[DFT-r2SCAN] zincblende gallium bismide (remark: without LO-TO splitting): highest optical phonon frequency at Γ = 183 1/cm
[DFT-HSE06] antimony tritelluride (space group #166), -1.5% biaxial strain parallel to (0001), zero out-of-plane strain: calculated band-gap energy = 0.00 eV; vs observed: unstrained Sb2Te3 (rhombohedral, R-3m): band gap = 0.3 eV
[rSCAN] WMoO6 (space group #99) (remark: doubtful: it includes the strain energy of another functional's geometry): E_form = -2.21 eV/atom
[rSCAN] GeSb2Se4 (space group #119): E_form = -0.15 eV/atom
[DFT-r2SCAN] perovskite sodium metaantimonate (space group #62), initial structure: Pnma: calculated band-gap energy = 2.06 eV; vs observed: NaSbO3 (ilmenite, R-3): band gap = 3.6 eV
[MACE-MPA-0 (machine-learned potential)] Al2Sc3N5 (space group #12): E_form = -1.57 eV/atom
[DFT-PBE] Ni2PdSn (space group #225): ρ = 10.00 g/cm³, ⟨dNN⟩ = 2.643 angstrom, length of lattice vector a = 6.104 angstrom, Pd-site bond length averaged over the 8 nearest neighbours = 2.643 angstrom
[DFT-HSE06] Ge3Si2 (space group R3m): calculated band-gap energy = 1.01 eV; vs observed: Si0.4Ge0.6 (alloy, amorphous): optical gap = 1.41 eV (film, hydrogenated alloy)